Calculated properties

LaScSi2O7 (space group C2, monoclinic) by DFT-PBEsol -> average La-site bond length (6 nearest neighbors) 2.421 Å